Computed values

Q: What does PBE+D3 give for a free-standing 2D crystal of gallium monotelluride (GaTe) (2L, θ = 180°, Te-over-hollow registry)?
A: The ionisation energy is 4.89 eV.

Task: estimate the revTPSS result for a free-standing 2D crystal of germanium carbide (GeC) (bilayer, 180° twist, C on top of C).
Answer: calculated band gap 1.80 eV

Task: estimate the DFT-PBEsol result for CuPt-ordered In0.5Al0.5P [R3m, rhombohedral].
Answer: volume per atom 22.8 A^3/atom

Q: What does DFT (LDA) give for a free-standing 2D crystal of MnBi2Te4 (2L, parallel orientation, Te eclipsing Te)?
A: The ionisation energy is 4.78 eV.